r2SCAN+rVV10 run on bare Co(0001), reaction NH3 → NH2* + H* (dissociative adsorption), 0.84 nm² cell finished: Bader partial charge of the reacting nitrogen atom at the transition state = -1.14 e, Bader partial charge of the reacting hydrogen atom at the transition state = 0.05 e